First-principles data

- ScVB4, film, in (11-20) orientation,, about 8 Å thick, with Ti for the outermost Sc: MS1 calculated band gap 0.00 eV
- monoclinic Al2BNAsP (Cm, no. 8): r2SCAN calculated band gap 0.67 eV